DFT results

PBEsol on HSE06 geometries predicts that the C–C complex (C_O–C_O) in monoclinic ZrO₂ (charge +1, spin 1/2, on the O site with 3 Zr at a mean 2.09 Å and the O site with 3 Zr at a mean 2.09 Å, about C1 symmetry, nucleus: Zr with 6 O at 2.04 to 2.29 Å and 1 C at 2.36 Å, 3.27 Å from the atom with the most spin) (remark: hardly checked against measurements for such a metal; much of the isotropic part may be the PAW potential's error; the isotropic part is numerically unsure by about 3 MHz; the orbital term is left out, and may be large; the isotropic part lacks core polarization) has an isotropic component of the ⁹¹Zr hyperfine tensor of -20.5 MHz.
PBEsol on HSE06 geometries gives Ta on Hf's site next to a vacancy of O in HfZrO4 (space group Pc) (polar orthorhombic phase, Hf and Zr in alternate (001) planes, charge 0, spin 1/2, on the O site with 2 Hf and 2 Zr at a mean 2.19 Å, about C1 symmetry, nucleus: Zr with 6 O at 2.07 to 2.36 Å, 3.27 Å from the atom with the most spin) (remark: hardly checked against measurements for such a metal; the isotropic part is numerically unsure by about 3 MHz; the isotropic part lacks core polarization) an isotropic component of the ⁹¹Zr hyperfine tensor of 11.3 MHz.